Simulation summary

the RuCoNi2 (11-20) surface (space group #166) (7.6-Å-thick slab) was studied in PBEsol+SOC, where its work function equals 4.55 eV.

Within HSE06, a (100)-cut slab of Ru4Ir4Co (approximately 8 Å thick, indexed in the ordered unit cell, with Pt on the outermost Ir sites) (remark: doubtful) is found to have a work function of 4.48 eV.

The (11-20) surface of Ta4Mo3 (space group R3m) (11.3 Å film) was studied in GGA-PBEsol, where its work function equals 4.71 eV.

the EuRhSi3 (100) surface (space group #107) (4.2-Å-thick slab) was studied in GGA-PBEsol, where its work function equals 4.26 eV.

Within GGA-PBEsol, the MgPtPdAl (110) surface (space group #216) (4.4-Å-thick slab) is found to have a work function of 4.24 eV.

the Cr3C2 (0001) surface (space group #167) (9.1-Å-thick slab) was studied in r²SCAN, where its work function equals 5.63 eV.

Within GGA-PBEsol, the Sn2SiGe2 (010) surface (space group #12) (5.7-Å-thick slab) is found to have a work function of 4.28 eV.

Within r²SCAN, a (101)-cut slab of MgZr2Au3 (~12 Å thick ({301} of the parent tetragonal lattice), outermost Au replaced by Hg) is found to have a work function of 3.82 eV.

the Nb3Ru (100) surface (space group #71) (9.6-Å-thick slab) was studied in r²SCAN+SOC, where its work function equals 4.02 eV.

The (010) surface of La8AgCu2 (space group C2/m) (7.7 Å film) was studied in GGA-PBEsol, where its work function equals 3.10 eV.

Within HSE06, the Zr4CoPd (101) surface (space group #124) (8.3-Å-thick slab) is found to have a work function of 3.45 eV.

A (010)-cut slab of VRh5 (thickness ≈ 11 Å, Ru substituted for the outermost Rh) was studied in optB88-vdW, where its work function equals 5.03 eV.